Simulation summary

TASK predicts that N on O's site near the interface of SiO2 on the polar faces of GaN (6.0 Å into the amorphous SiO2 from interface 2, the N face, (000-1), of GaN against SiO2, at a site bonded to 2 Si) (remark: one site in one model; the same calculation in HSE06 missed its lab check) has a thermodynamic charge transition level ε(0/-1) referenced to the GaN valence band maximum of 2.39 eV.
TASK predicts that V_N defect in the interface region of Al₂O₃ on GaN(0001) (depth 0.9 Å in the GaN, N-polar (0001̄) face against Al₂O₃, interface 2) (remark: one site in one model; one charge is only metastable; the same calculation in HSE06 missed its lab check) has a thermodynamic charge transition level ε(0/-1) referenced to the GaN valence band maximum of 3.54 eV.
r²SCAN gives an N vacancy with added H and F near the interface of Si3N4 on the polar faces of GaN (depth 1.4 Å in the GaN, Ga-polar (0001) face against Si₃N₄, interface 1) (remark: one site in one model; the same calculation in HSE06 missed its lab check) a thermodynamic charge transition level ε(+3/+1) referenced to the GaN valence band maximum of 1.44 eV.
TASK gives a gallium vacancy near the interface of Al₂SiO₅ with the (0001) surface of GaN (4.1 Å into the GaN from interface 2 (N-face (0001̄) GaN against Al₂SiO₅), site bonded to 4 N) (remark: one site in one model; the defect moves or rebonds away from this site; includes a wider rearrangement of the stack; not converged with the cell's size; an unsure charge correction; the same calculation in HSE06 missed its lab check) a thermodynamic charge transition level ε(+4/+3) referenced to the GaN valence band maximum of 0.17 eV.